clean Cu(110) + 1.4 H/nm², recoil ejection of CuH from the surface, recoil of 4.787 eV along the outward normal given to the entire CuH group with the ligands it shares with neighbours, 7 Cu–Cu and 2 H–Cu surface bonds, Cu 0.51 Å beneath the top atom, cell area 0.72 nm², 0 K, one trajectory | r²SCAN molecular dynamics | E_kin,⊥(CuH) at t = 151.06 fs 0.52 eV | E_kin,⊥(CuH) at t = 195.06 fs 0.33 eV